Simulation summary

[DD-PBE0 + transition-state theory with r2SCAN prefactors] H interstitial in low-density amorphous InGaZnO4 (5.53 g/cm³), 168-atom sample no. 1 (remark: a learned potential made the glass; the activation energy is too high, to judge by measurements): log₁₀ Dq (cm² s⁻¹), q = +1, at 100 °C = -16.6, log₁₀ Dq (cm² s⁻¹), q = +1, at 200 °C = -13.3, log₁₀ Dq (cm² s⁻¹), q = +1, at 300 °C = -11.2, log₁₀ Dq (cm² s⁻¹), q = +1, at 400 °C = -9.7
[HSE06 (relaxed in HSE06) + transition-state theory with r2SCAN prefactors] H interstitial in amorphous In-Ga-O (In:Ga = 1:2), 180-atom sample no. 5 (remark: a learned potential made the glass; the activation energy is too high, to judge by measurements): log₁₀ Dq (cm² s⁻¹), q = +1, at 100 °C = -18.3, log₁₀ Dq (cm² s⁻¹), q = +1, at 200 °C = -14.6, log₁₀ Dq (cm² s⁻¹), q = +1, at 300 °C = -12.1, log₁₀ Dq (cm² s⁻¹), q = +1, at 400 °C = -10.4
[DD-PBE0 + transition-state theory with r2SCAN prefactors] interstitial hydrogen in amorphous indium gallium zinc oxide (In:Ga:Zn = 2:1:3), 162-atom sample no. 5 (remark: a learned potential made the glass; the activation energy is too high, to judge by measurements): log₁₀ Dq (cm² s⁻¹), q = +1, at 100 °C = -21.4, log₁₀ Dq (cm² s⁻¹), q = +1, at 200 °C = -17.1, log₁₀ Dq (cm² s⁻¹), q = +1, at 300 °C = -14.3, log₁₀ Dq (cm² s⁻¹), q = +1, at 400 °C = -12.3
[HSE06 + transition-state theory with r2SCAN prefactors] interstitial hydrogen in amorphous indium gallium zinc oxide (In:Ga:Zn = 3:1:1), mean over samples (remark: a learned potential made the glass; the activation energy is too high, to judge by measurements): log₁₀ Dq (cm² s⁻¹), q = +1, at 100 °C = -18.5, log₁₀ Dq (cm² s⁻¹), q = +1, at 200 °C = -14.9, log₁₀ Dq (cm² s⁻¹), q = +1, at 300 °C = -12.5, log₁₀ Dq (cm² s⁻¹), q = +1, at 400 °C = -10.8
[HISS + transition-state theory with r2SCAN prefactors] V_O defect in amorphous In2O3, 180-atom sample no. 3 (remark: a learned potential made the glass; not checked against measurements): log₁₀ Dq (cm² s⁻¹), q = +2, at 100 °C = -20.0, log₁₀ Dq (cm² s⁻¹), q = +2, at 200 °C = -16.0, log₁₀ Dq (cm² s⁻¹), q = +2, at 300 °C = -13.4, log₁₀ Dq (cm² s⁻¹), q = +2, at 400 °C = -11.6
[HSE06 + transition-state theory with r2SCAN prefactors] H interstitial in amorphous In-Ga-O (In:Ga = 2:1), 180-atom sample no. 8 (remark: a learned potential made the glass; the activation energy is too high, to judge by measurements): log₁₀ Dq (cm² s⁻¹), q = +1, at 100 °C = -19.5, log₁₀ Dq (cm² s⁻¹), q = +1, at 200 °C = -15.6, log₁₀ Dq (cm² s⁻¹), q = +1, at 300 °C = -13.1, log₁₀ Dq (cm² s⁻¹), q = +1, at 400 °C = -11.3
[HISS + transition-state theory with r2SCAN prefactors] interstitial hydrogen in amorphous indium gallium zinc oxide (In:Ga:Zn = 5:1:6), 162-atom sample no. 2 (remark: a learned potential made the glass; the activation energy is too high, to judge by measurements): log₁₀ Dq (cm² s⁻¹), q = +1, at 100 °C = -16.1, log₁₀ Dq (cm² s⁻¹), q = +1, at 200 °C = -12.7, log₁₀ Dq (cm² s⁻¹), q = +1, at 300 °C = -10.6, log₁₀ Dq (cm² s⁻¹), q = +1, at 400 °C = -9.3
[DD-PBE0 + transition-state theory with r2SCAN prefactors] oxygen vacancy in amorphous In–Ga–O (In:Ga = 1:1), 180-atom sample no. 1 (remark: a learned potential made the glass; not checked against measurements): log₁₀ Dq (cm² s⁻¹), q = +2, at 100 °C = -22.1, log₁₀ Dq (cm² s⁻¹), q = +2, at 200 °C = -17.7, log₁₀ Dq (cm² s⁻¹), q = +2, at 300 °C = -14.9, log₁₀ Dq (cm² s⁻¹), q = +2, at 400 °C = -12.9